Calculated properties

layered LiNbO$_2$, +3% uniaxial strain along [1-100] by mTASK => theoretical smallest valence-to-conduction band gap at the same k-point 1.788 eV
Hf2MnIr2NiAl2 (P-4m2) by PET-OMat-S (machine-learned potential) (remark: without LO-TO splitting) => top zone-centre optical mode 310 cm-1